Calculated properties

DFT (PBE) predicts that the scandium aluminum phosphide ScAlP₂ (space group P3m1) (external pressure of 4 GPa) (remark: without LO-TO splitting) has a highest-frequency Γ mode without LO–TO splitting of 407 cm⁻¹.